Simulation summary

K2CrTiN4 [I-4] | PBE | computed minimum direct band gap 0.91 eV
CsK<sub>2</sub>YCl<sub>6</sub> [Fm-3m] | r²SCAN+rVV10 | E<sub>f</sub> -2.33 eV per atom
PrFe<sub>2</sub>SiC [Cmcm], non-spin-polarized | PBE | shear elastic modulus 87 GPa | modulus of elasticity 221 GPa
Ag<sub>5</sub>AsSe<sub>4</sub>I<sub>2</sub> [Amm2] | r²SCAN+rVV10 | net magnetic moment μ 0.00 μ_B/atom
TaNb2WS8 [Cm] | r²SCAN+rVV10 | maximum local magnetic moment 0.13 μB | magnetization 0.05 T | absolute spin polarisation at the Fermi level 8 % | min(E<sub>non</sub>-FM) − E<sub>FM</sub> 7.2 meV per magnetic atom
strontium metavanadate (SrV<sub>2</sub>O<sub>6</sub>) [C2/c] | r2SCAN | computed energy gap 3.62 eV
InAl<sub>4</sub>As<sub>5</sub> [I-4] | HSE06 | computed energy gap 2.14 eV
SrTl [Pm-3m] | PBE | E<sub>f</sub> -0.43 eV per atom
Ag<sub>5</sub>Pb<sub>2</sub>O<sub>6</sub> [P-3m1] | r2SCAN | net magnetic moment μ 0.00 μ_B/atom
calcite-type chromium(III) borate | PBE | theoretical density 4.16 g/cc | E<sub>compound</sub> − E<sub>competing</sub> phases 8 meV/atom | energy of cohesion 6.11 eV per atom
VBO<sub>4</sub> [I4<sub>1</sub>/amd] | r2SCAN | mean atomic volume 7.9 Å3/atom
rock-salt strontium polonide | r²SCAN+rVV10 | theoretical density 6.23 g/cc | E<sub>compound</sub> − E<sub>competing</sub> phases -368 meV/atom | energy of cohesion 3.96 eV per atom; vs experiment: density 6.3 g/cm³ (halite type)